Computed values

Compound & Symmetry & System & Method & Remark & Result \\
\hline
monoclinic hafnium dioxide & - & Hf vacancy ($\mathrm{V_{Hf}}$), net spin 1 μB at charge +1 and 0 μB at charge 0 & HSE06 & the same atoms are lower as another defect & mass-weighted displacement ΔQ between the charge states (+1/0) 3.16 amu^½ Å; largest displacement of an atom between the charge states (+1/0) 0.20 Å \\
elemental silicon & - & pair made of a H interstitial defect and a Pt substitutional ($\mathrm{H_{i}}$–$\mathrm{Pt_{Si}}$), net spin 0 μB at charge +1 and 1 μB at charge 0 & HSE06 & - & mass-weighted displacement ΔQ between the charge states (+1/0) 3.55 amu^½ Å; largest displacement of an atom between the charge states (+1/0) 0.56 Å \\
quartz (silicon(IV) oxide) & #154 & Pd replacing Si ($\mathrm{Pd_{Si}}$), net spin 1 μB at charge -1 and 0 μB at charge -2, in a metastable form at charge -2 & r²SCAN & a lower state was found & mass-weighted displacement ΔQ between the charge states (-1/-2) 9.64 amu^½ Å; largest displacement of an atom between the charge states (-1/-2) 1.11 Å \\
alpha-Al2O3 & R-3c & interstitial Ir, net spin 0 μB at charge +3 and 1 μB at charge +2, in a metastable form at charge +3 & r²SCAN & the same atoms are lower as another defect & mass-weighted displacement ΔQ between the charge states (+3/+2) 1.84 amu^½ Å; largest displacement of an atom between the charge states (+3/+2) 0.22 Å \\
β-trisilicon tetranitride & - & Re replacing Si ($\mathrm{Re_{Si}}$), net spin 1 μB at charge 0 and 0 μB at charge -1 & DD-r2SCAN & - & mass-weighted displacement ΔQ between the charge states (0/-1) 1.73 amu^½ Å; largest displacement of an atom between the charge states (0/-1) 0.11 Å \\
interstitial H near the interface of amorphous SiO$_{2}$ on amorphous InGaZnO$_{4}$ (model 2) & - & 5.0 Å into the amorphous InGaZnO4 from interface 1, bonded to 1 O at charge +1, bonded to 2 In at charge -1 & HSE06 & one site in one model; one charge is only metastable; the glass itself may hold the carrier; this method missed its lab check; includes rebonding & mass-weighted displacement ΔQ between the charge states (+1/-1) 16.9 amu^½ Å \\
4H-carborundum & #186 & Pd replacing Si ($\mathrm{Pd_{Si}}$), on the hexagonal site of Si, net spin 2 μB at charge 0 and 3 μB at charge -1 & HSE06 & - & mass-weighted displacement ΔQ between the charge states (0/-1) 0.66 amu^½ Å; largest displacement of an atom between the charge states (0/-1) 0.08 Å \\
InGaZnO4 & P2/m & N on O's site, with its cations ordered, on the O site with 3 In + 1 Zn neighbours at a mean 2.12 Å, net spin 0 μB at charge +5 and 1 μB at charge +4 & HISS & it has rearranged away from the named sites; an unsure charge correction & mass-weighted displacement ΔQ between the charge states (+5/+4) 3.69 amu^½ Å; largest displacement of an atom between the charge states (+5/+4) 0.17 Å \\
wurtzite GaN & P63mc & Co on Ga's site, net spin 4 μB at charge 0 and 3 μB at charge -1 & HSE06 & - & mass-weighted displacement ΔQ between the charge states (0/-1) 0.88 amu^½ Å; largest displacement of an atom between the charge states (0/-1) 0.08 Å \\
zinc-blende Si$_{0.5}$Ge$_{0.5}$ & #216 & Ge interstitial ($\mathrm{Ge_{i}}$), an ordered alloy, net spin 0 μB at charge +2 and 1 μB at charge +1 & DD-r2SCAN & one charge is never the lowest (negative U) & mass-weighted displacement ΔQ between the charge states (+2/+1) 1.82 amu^½ Å; largest displacement of an atom between the charge states (+2/+1) 0.08 Å \\
germanium & - & Ru substitutional ($\mathrm{Ru_{Ge}}$), net spin 0 μB at charge 0 and 1 μB at charge -1 & HISS & - & mass-weighted displacement ΔQ between the charge states (0/-1) 3.08 amu^½ Å; largest displacement of an atom between the charge states (0/-1) 0.13 Å \\
CuAu-I ordered InGaAs2 & P-4m2 & vacancy of Ga, net spin 1 μB at charge -2 and 0 μB at charge -3 & HSE06 & - & mass-weighted displacement ΔQ between the charge states (-2/-3) 4.05 amu^½ Å; largest displacement of an atom between the charge states (-2/-3) 0.28 Å \\
indium monophosphide & - & P vacancy ($\mathrm{V_{P}}$), net spin 1 μB at charge 0 and 0 μB at charge -1 & HSE06 & one charge is never the lowest (negative U) & mass-weighted displacement ΔQ between the charge states (0/-1) 5.88 amu^½ Å; largest displacement of an atom between the charge states (0/-1) 0.24 Å \\
aluminium nitride & - & Si replacing N ($\mathrm{Si_{N}}$), net spin 1 μB at charge 0 and 0 μB at charge -1 & DD-r2SCAN & - & mass-weighted displacement ΔQ between the charge states (0/-1) 1.37 amu^½ Å; largest displacement of an atom between the charge states (0/-1) 0.12 Å \\
P_In near the HfO$_{2}$/In-terminated InP(001) interface & - & 3.6 Å into the InP from interface 1, the upper cation-terminated (001) face of InP against HfO2, at a site bonded to 4 P & HSE06 & one site in one model; includes a wider rearrangement of the stack; its depth differs with its charge; this method missed its lab check; includes rebonding & mass-weighted displacement ΔQ between the charge states (+2/0) 28.4 amu^½ Å \\
β-gallia & - & Cr replacing Ga ($\mathrm{Cr_{Ga}}$), on the Ga site with 6 O neighbours at a mean 2.00 Å, net spin 1 μB at charge +2 and 2 μB at charge +1, in a metastable form at charge +2 & HISS & may be a broken-symmetry spin state & mass-weighted displacement ΔQ between the charge states (+2/+1) 3.10 amu^½ Å; largest displacement of an atom between the charge states (+2/+1) 0.21 Å \\